First-principles data

We ran PBEsol on HSE06 geometries on an O vacancy (charge +2; 3.7 Å into the amorphous Al2O3 from the interface; nearest its centre are Al at 1.7 Å, O at 2.0 Å and O at 2.0 Å) in a stack of non-crystalline Al2O3 layer over a non-crystalline SiO2 underlayer (remark: atoms' shifts narrowly missed their lab check; one small model of the interface; includes a wider rearrangement of the stack) and found that its initial-state O 1s XPS shift produced by the defect at a single atomic site 3.2 Å from its center is 0.15 eV, its initial-state Al 2p XPS shift produced by the defect at a single atomic site 3.3 Å from its center is 0.72 eV, its initial-state O 1s XPS shift produced by the defect at a single atomic site 3.3 Å from its center is 0.38 eV, its initial-state O 1s XPS shift produced by the defect at a single atomic site 3.4 Å from its center is 1.13 eV and its initial-state Al 2p XPS shift produced by the defect at a single atomic site 3.4 Å from its center is 0.88 eV.

We ran r2SCAN ΔSCF on r2SCAN+rVV10 geometries on a Cl atom (in Cl3Si; bonded to Si; one of 3 alike) of reacted SiCl4 (split into Cl3Si (on O) and CH3Cl (with CH3 from the slab, with no bond to the surface)) on α-cristobalite SiO2(101) surface with 4.9 OCH3 groups per nm² (adsorbate coverage of 0.61 per nm²) (remark: not checked against measurements; other products may be lower) and found that its Cl 2p3/2 XPS chemical shift referenced to the Cl atom bonded to Si in the free SiCl4 molecule is -1.40 eV, its initial-state contribution to the Cl 2p3/2 core-level shift relative to Cl bonded to Si in gas-phase SiCl4 is -0.75 eV and its final-state contribution to the Cl 2p3/2 core-level shift relative to Cl bonded to Si in gas-phase SiCl4 is -0.65 eV.

We ran r2SCAN+rVV10 on MoO2Cl2 adsorbed on AlN(0001), with three F for every four top Al atoms (coverage 1.00 per nm², intact) (remark: the slab has an unscreened polarization field; a bond of the surface opens) and found that its shortest bond from adsorbate Mo to surface F is 2.27 Å, its shortest bond from adsorbate O to surface Al is 1.87 Å, its largest change in Mo–O bond distance upon adsorption is 0.064 Å and its largest change in Mo–Cl bond distance upon adsorption is -0.061 Å.

We ran r2SCAN on a Li_Ga center in zinc-blende GaP (F-43m) (total spin moment of 1 μB in the -1 charge state and 0 μB in the -2 charge state) (remark: depends on the cell's size) and found that its total mass-weighted distortion ΔQ (-1/-2) is 0.98 amu^½ Å and its largest atomic displacement between the -1 and -2 charge states is 0.05 Å.

When H interstitial in amorphous In-Nb-O (In:Nb = 5:1) (averaged over sites) is calculated with HISS + transition-state theory with r2SCAN prefactors (remark: a learned potential made the glass; not checked against measurements; only 4 of 12 sites gave a value; in r2SCAN it would probably ionise first at some sites), the order of magnitude (log10) of the per-second rate of the lowest-barrier hop from H on metal to hydroxyl at 100 °C, charge -1 is -0.4, the order of magnitude (log10) of the per-second rate of the lowest-barrier hop from H on metal to hydroxyl at 250 °C, charge -1 is 3.5 and the order of magnitude (log10) of the per-second rate of the lowest-barrier hop from H on metal to hydroxyl at 400 °C, charge -1 is 5.7.

We ran TASK on near-interfacial O_i defect in an a-HfO2/a-InGa3Zn2O8 stack (interface 2, depth 3.4 Å into a-HfO2, CN(Hf) = 2 and CN(O) = 1 for charge +2, CN(Hf) = 3 for charge -2) (remark: one site in one model; one charge is only metastable; the glass itself may hold the carrier; includes a wider rearrangement of the stack; not converged with the cell's size; the same calculation in HSE06 missed its lab check) and found that its defect level (+2/+1) above EV of a-InGa3Zn2O8 is -0.39 eV.

We ran RPBE on r2SCAN geometries on interstitially incorporated Ge in amorphous Ta75Si25 (geometry-optimized from the largest cavities, site average) (remark: not checked against measurements; a learned potential made the glass) and found that its E_sol vs. bulk Ge is 0.78 eV.

We ran rev-vdW-DF2 on an ordered monolayer of the phosphonic acid C10H6F17O3P (R-PO(OH)2 → RPO3H* + H*, R = 1H,1H,2H,2H-perfluorodecyl, H* on a surface anion) on bare tetragonal SrTiO3(001), SrO-ended (Γ = 1.65 molecules nm⁻², 1/cell) (remark: not checked against measurements; protons moved, so the layer isn't quite the equation's product) and found that its reaction energy per molecule relative to the uncoated surface and gas-phase molecules (negative = favorable) is -3.95 eV and its monolayer formation energy per unit area from the uncoated surface and the gas (negative if favourable) is -6.5 eV/nm².